Computed values

- orthorhombic ZrHf3N4 (space group Imm2), (100)-oriented surface, 7.9 Å thick: DFT (r2SCAN) (remark: doubtful: it includes the strain energy of another functional's geometry) surface energy per unit area 2.63 J/m²
- monoclinic PtTiSi2 (space group Pm), neutral vacancy on the Pt sublattice (next to 2 Pt, 6 Si and 2 Ti), 32 atoms/cell: DFT (PBE) DOS near EF (about ±0.4 eV) 0.617 states/eV per atom
- NiAgCu2Al2 (space group P4mm): SevenNet-0 (machine-learned potential) V/N 13.3 Å^3/atom
- Sc2BiSbSe4Te2 (space group Cm), sheet, 2 layers: PBE+D3(BJ) theoretical bandgap 0.00 eV
- trigonal HgSe (space group P3221), Cd incorporated on the Hg sublattice, substitution level 1/12: MACE-MPA-0 (machine-learned potential) energy of substitution -0.76 eV
- monoclinic GeSiO4 (space group P21), (001)-oriented surface, 21.1 Å thick: DFT (PBEsol) surface energy per unit area 1.57 J/m²
- cubic Cd3Nb2P4 (space group P-43m): DFT (r2SCAN) V/N 22.1 Å^3/atom
- beta-NaS (space group P63/mmc), (11-20)-oriented surface, 4.5 Å thick: hybrid DFT (HSE06) theoretical minimum direct band gap 2.941 eV